Calculated properties

RPBE//rev-vdW-DF2 gives CH3NH* → CH3N* + H* on Co/Si-terminated CoSi2(110) (remark: not checked against measurements) a reaction energy (each species adsorbed separately) of 0.11 eV.
r2SCAN+rVV10//rev-vdW-DF2 gives the reaction Al(CH3CH(CH2)CH3)3Br* + TiBr3* → Al(CH3CH(CH2)CH3)2Br* + Ti(CH3CH(CH2)CH3)Br3* on Al-terminated γ-TiAl(110) (remark: this method puts whole depositions too far uphill; the energy of spin polarization is rev-vdW-DF2's; the slab's lower magnetic state isn't used) a reaction energy (each species adsorbed separately) of -0.69 eV.
r2SCAN+rVV10 predicts that the reaction hexyne → C6H9* + H* (by C-H scission, with the H going to the surface's N; hexyne = 3-hexyne) on pristine TiN(100) (cell footprint 1.16 nm²) (remark: not checked against measurements) has a reaction energy (from the separated reactants to the adsorbed products) of -0.33 eV.
RPBE//rev-vdW-DF2 predicts that the reaction Co(tmeda)* → Co(CH3N(CH3)CH2CHN(CH3)CH3)* + H* on Al/Co-terminated CoAl(110) (tmeda: tetramethylethylenediamine) (remark: this method puts whole depositions too far uphill; may include the slab's own magnetism) has a reaction energy (each species adsorbed separately) of 0.45 eV.
rev-vdW-DF2 gives the reaction Al(CH3CH(CH2)CH3)(dmap)* → Al(dmap)* + CH3CH(CH2)CH3* on Al-terminated θ-CuAl2(001) (dmap: 1-dimethylamino-2-propoxide) (remark: this method puts whole depositions too far uphill) a reaction energy (each species adsorbed separately) of 0.32 eV.
optB88-vdW//r2SCAN+rVV10 predicts that the reaction AlCl3 → AlCl2* + Cl* on clean (111) surface of copper (cell footprint 0.88 nm²) (remark: not checked against measurements) has a reaction energy (from the separated reactants to the adsorbed products) of -1.10 eV.
r2SCAN+rVV10//rev-vdW-DF2 gives the surface reaction CH3CHCO* + O* ⟶ CH2CHCO* + OH* on the Co(0001) slab (remark: not checked against measurements) a reaction energy (each species adsorbed separately) of -0.37 eV.
optB88-vdW//r2SCAN+rVV10 predicts that the reaction [C2H5O]* + Mo(cht)(CO)3 → [C2H5O]Mo(cht)(CO)2* + CO (Mo(cht)(CO)3 = tricarbonyl(cycloheptatriene)molybdenum) at a full inhibitor layer of ethanol (bound by EtOH + OH* → C2H5O* + H2O; 5.4 per nm²) on a-Al2O3 with a surface OH coverage of 7.2 per nm² (cell footprint 1.11 nm²) (remark: not checked against measurements; one patch of a glass that a learned potential made; the separated products may be too high; the slab has a lower form) has a reaction energy (from the separated reactants to the separated products) of 1.31 eV.
optB88-vdW//rev-vdW-DF2 predicts that the reaction Sc(N(CH3)2)3* → Sc(N(CH3)2)2* + N(CH3)2* on Al/Sc-terminated Al3Sc(111) (remark: this method puts whole depositions too far uphill) has a reaction energy (each species adsorbed separately) of 0.27 eV.
optB88-vdW//r2SCAN+rVV10 predicts that the reaction MoF6 → MoF5* + F* (with one of the surface's O pulled off it and onto the Mo in the product's settled form) on a-Ta2O5 with a surface OH coverage of 4.7 per nm² (cell footprint 1.27 nm²) (remark: not checked against measurements; one patch of a glass that a learned potential made; the slab has a lower form) has a reaction energy (from the separated reactants to the adsorbed products, with the surface annealed) of -1.78 eV.
r2SCAN+rVV10//rev-vdW-DF2 gives the reaction [CH3][N]1[SiH]2[N]([CH3])[C]12[CH3]* → cyclo[C(CH3)(NCH3)N(CH3)SiH]* on Ir(111) (remark: not checked against measurements; a pose with a barely broken bond is lower; a bond is so stretched that an adsorbate may be little more than its pieces) a reaction energy (each species adsorbed separately) of 0.39 eV.
rev-vdW-DF2 gives the dissociation of SiCl2* into SiCl* and Cl* on the Si-terminated TiSi(210) surface (lattice parameters b < c < a) (remark: not checked against measurements) a reaction energy (each species adsorbed separately) of 0.00 eV.
r2SCAN+rVV10//rev-vdW-DF2 predicts that the formation of cyclo[CH(Si)CHCHCHCH]* and H* from cyclo[CH(SiH)CHCHCHCH]* on the Si termination of tetragonal MoSi2(112) (remark: not checked against measurements; the surface itself rearranges) has a reaction energy (each species adsorbed separately) of -0.18 eV.
r2SCAN+rVV10//rev-vdW-DF2 predicts that the reaction Ni(cyclo[CCHCHCHCH])(NO)* → Ni(NO)* + cyclo[CCHCHCHCH]* on Ni/Si-terminated NiSi(111) (remark: this method puts whole depositions too far uphill) has a reaction energy (each species adsorbed separately) of 0.02 eV.
rev-vdW-DF2//r2SCAN+rVV10 predicts that the etch step *Mo + *Cl → MoCl(g) (the Mo is an adatom, and takes Cl from the terrace) on Mo(110) bearing 0.9 terrace Cl per nm² (simulation cell with a 1.12 nm² cross-section parallel to the surface) (remark: not checked against measurements; the open-shell product is less sure) has a reaction energy (to the separated products) of 6.10 eV and a desorption energy of the gaseous product of 5.58 eV.
rev-vdW-DF2 predicts that splitting of chemisorbed SiBr2 into adsorbed SiBr and a bromine adatom on Si-terminated NbSi2(10-12) (remark: not checked against measurements) has a reaction energy (each species adsorbed separately) of -0.99 eV.
rev-vdW-DF2//r2SCAN+rVV10 gives the reaction Ru(CO)3(tmm·H)* + H2 → Ru(CO)2(tmm·H)(H2)* + CO on surface product of Ru(tmm)(CO)3 + O-H* → O-Ru(CO)3(tmm·H)* on a-TiO2 with 4.1 OH sites per square nanometer (cell footprint 1.46 nm²) (remark: not checked against measurements; one patch of a glass that a learned potential made) a reaction energy (from the separated reactants to the adsorbed products) of 0.93 eV, a reaction energy (from the separated reactants to the separated products) of 1.08 eV and a desorption energy of the gaseous product of 0.15 eV.
optB88-vdW//rev-vdW-DF2 predicts that the reaction H2* + Cl* → HCl* + H* on Si-terminated C54-TiSi2(111) (remark: not checked against measurements) has a reaction energy (each species adsorbed separately) of 0.61 eV.
r2SCAN on r2SCAN+rVV10 geometries predicts that the reaction Si-CH3 + CH3OH → Si-OCH3 + CH4 of one molecule with one Si-CH3 bond in hydrogenated amorphous silicon carbonitride (a-SiCN:H, 39 at.% H, Si36N22C28H54 cell) (one representative site, d(Si–C) = 1.87 Å, attacked Si bound to 1 N + 3 C, leaving C to 3 H + 1 Si, ∠Si–C–X = 111°, 111°, 112°) (remark: the same calculation in r2SCAN+rVV10 missed its lab check on reaction energies; the glass is a bond-switching model) has a reaction energy (from the free gas and the empty glass, with the by-product removed to the gas, negative if favourable) of -1.29 eV.
r2SCAN+rVV10//rev-vdW-DF2 gives SiH2CH2CHCH2* → CH2CHCH2* + SiH2* on Si-terminated RhSi(011) (MnP-type, b < a < c) (remark: not checked against measurements) a reaction energy (each species adsorbed separately) of 0.13 eV.
r2SCAN on r2SCAN+rVV10 geometries predicts that the reaction Ge-O + H2O → Ge-OH + H-O of one molecule with one Ge-O bond in non-crystalline GeO2 (breaking one 1.75 Å bond, chosen for its low saddle-point energy, between an attacked Ge with 4 O ligands and a leaving O linking 2 Ge at an angle of 126°) (remark: the same calculation in r2SCAN+rVV10 missed its lab check on reaction energies; a learned potential made the glass) has a reaction energy (from the free gas and the empty glass, negative if favourable) of -0.59 eV.
r2SCAN+rVV10//rev-vdW-DF2 predicts that *MoO(NH)Cl3 + *H → *MoO(NH)Cl2 + *HCl over Mo/N-terminated β-phase Mo2N(001) (remark: this method puts whole depositions too far uphill) has a reaction energy (each species adsorbed separately) of 1.15 eV.
HSE06-D3(BJ)//r2SCAN+rVV10 predicts that the reaction PH2* → PH* + H* (decomposition of an adsorbed fragment; the group's H moves to a surface Ge atom that is two bonds from its site, and its P atom bonds to a surface Ge atom that is two bonds from its site) at the two atoms of one dimer (Ge-PH2 and Ge-H) on otherwise clean Ge (001)-2×1 surface with −1.5% in-plane lattice strain (cell cross-section 2.48 nm² parallel to the surface) (remark: not checked against measurements; a state with two lone dangling bonds may have a lower, spin-polarized form) has a reaction energy of 0.60 eV.
optB88-vdW//rev-vdW-DF2 predicts that Al(CH3)F(ads) → Al(CH3)(ads) + F(ads) on the Ru(0001) surface (remark: this method puts whole depositions too far uphill) has a reaction energy (each species adsorbed separately) of 0.89 eV.
optB88-vdW//rev-vdW-DF2 predicts that the reaction cyclo[CH(SiH3)CHCHCHCH]* → (Cp)* + SiH3* on Ru/Si-terminated CsCl-type RuSi(110) (remark: not checked against measurements) has a reaction energy (each species adsorbed separately) of 0.15 eV.
r2SCAN+rVV10//rev-vdW-DF2 gives the reaction CCN* → C2* + N* on Si-terminated IrSi(011) (axes b < a < c) (remark: not checked against measurements) a reaction energy (each species adsorbed separately) of 1.47 eV.
HSE06-D3(BJ)//r2SCAN+rVV10 gives the etch step Cl(g) → Cl (on the site's own Si), with the surface's Ge-Si (the named bond) parted (the first reaction of Cl• near the Si-Ge back bond of (*Ge)(*Si)SiCl2; once the site has reacted with 1 Cl2; Ge in place of one of the site's Si neighbours) on Si(100)-(2×1), with one Cl on each dimer atom (1.18 nm² cell) (remark: not checked against measurements; includes the strain of a crowded layer; the path was followed in a higher electronic state; without the halogen atom's spin-orbit coupling) a reaction energy (from the separated reactants to the product) of -2.58 eV.
HSE06-D3(BJ)//r2SCAN+rVV10 predicts that the reaction NH2* + H* → NH3(g) (recombinative desorption) at two neighbouring top atoms (Al-NH2 and Al-H) on otherwise H-covered AlN(0001) (H on three top atoms in four, 1.00 nm² cell) (remark: not checked against measurements; the surface rearranged as it relaxed) has a reaction energy (to the separated products) of 4.27 eV.
optB88-vdW//rev-vdW-DF2 predicts that the reaction Rh(EtCp)(chd)* → Rh(cyclo[C(CHCH3)CHCHCHCH])(chd)* + H* on Rh(211) (chd: 1,3-cyclohexadiene) (remark: this method puts whole depositions too far uphill) has a reaction energy (each species adsorbed separately) of -1.35 eV.
RPBE//rev-vdW-DF2 predicts that splitting of chemisorbed AlBrCl3 into adsorbed AlCl3 and a bromine adatom on Al-terminated Al3Ta(110) (remark: this method puts whole depositions too far uphill) has a reaction energy (each species adsorbed separately) of -0.43 eV.
rev-vdW-DF2 predicts that splitting of chemisorbed CNH2 into adsorbed CNH and a hydrogen adatom on Si-terminated TaSi2(10-12) (remark: not checked against measurements; the surface itself rearranges) has a reaction energy (each species adsorbed separately) of -0.23 eV.
rev-vdW-DF2 gives the reaction RhHF5* + H* → RhF5* + H2* on Al/Rh-terminated RhAl(110) (remark: this method puts whole depositions too far uphill; the surface itself rearranges) a reaction energy (each species adsorbed separately) of -1.20 eV.